DFT results

r2SCAN+rVV10 run on amorphous B42Zn40Si18 oxide (remark: a learned potential made the glass) finished: mean Born charge (B) = 2.29 e, mean Born charge (O) = -1.71 e, mean Born charge (Si) = 3.23 e, mean Born charge (Zn) = 2.10 e